{"compound": "YRh4Ge2", "space_group": "P42/mnm, tetragonal", "system": "(001) facet, film thickness 7.7 Å", "method": "GGA-PBEsol", "E_surf [J m-2]": 2.14}
{"compound": "BaZnTiSe4", "space_group": "P4/nbm, tetragonal", "system": "(100) facet, film thickness 16.3 Å", "method": "vdW-DF-cx", "remark": "doubtful: it includes the strain energy of another functional's geometry", "E_surf [J m-2]": 0.35}
{"compound": "CaTaN2", "space_group": "R-3m, rhombohedral", "system": "(10-10) facet, film thickness 5.4 Å", "method": "GGA-PBEsol", "E_surf [J m-2]": 2.19}
{"compound": "YFe2GeP", "space_group": "I4mm, tetragonal", "system": "(100) facet, film thickness 7.7 Å", "method": "r²SCAN", "remark": "doubtful", "E_surf [J m-2]": 1.63}
{"compound": "Ta4CN", "space_group": "C2/m", "system": "(010) surface, 6.2 Å film", "method": "HISS", "remark": "doubtful: it includes the strain energy of another functional's geometry", "E_surf [J m-2]": 3.70}
{"compound": "TaNbMo2", "space_group": "Cmm2", "system": "(010) surface, 9.2 Å film", "method": "LDA", "remark": "doubtful: it includes the strain energy of another functional's geometry", "E_surf [J m-2]": 2.85}
{"compound": "Co2CuAl2", "space_group": "I4/mmm, tetragonal", "system": "(110) facet, film thickness 4.0 Å", "method": "MACE-MPA-0 (machine-learned potential)", "E_surf [J m-2]": 1.59}
{"compound": "Mg3Ga", "space_group": "Pm-3m, cubic", "system": "(111) facet, film thickness 12.4 Å", "method": "HSE", "remark": "doubtful: it includes the strain energy of another functional's geometry", "E_surf [J m-2]": 0.56}
{"compound": "AuIn", "space_group": "Cmcm, orthorhombic", "system": "(001) facet, film thickness 12.8 Å", "method": "HSE", "remark": "doubtful: it includes the strain energy of another functional's geometry", "E_surf [J m-2]": 0.78}
{"compound": "La3AuAg3", "space_group": "Imm2, orthorhombic", "system": "(010) facet, film thickness 9.4 Å", "method": "PET-OMat-S (machine-learned potential)", "E_surf [J m-2]": 0.79}
{"compound": "USiS", "space_group": "P4/nmm, tetragonal", "system": "(100) facet, film thickness 5.6 Å", "method": "GGA-PBEsol", "E_surf [J m-2]": 1.77}
{"compound": "Fe2Al3", "space_group": "I4/mmm, tetragonal", "system": "(001) facet, film thickness 7.1 Å", "method": "LDA", "remark": "doubtful: it includes the strain energy of another functional's geometry", "E_surf [J m-2]": 1.33}